- TaRuCoAl in P4mm: DFT-PBEsol (remark: without LO-TO splitting) top optical phonon 374 cm-1
- Ta₂CrMn₂Fe in C2/m: r2SCAN+rVV10 (remark: doubtful: it includes the strain energy of another functional's geometry) energy of formation -0.08 eV/atom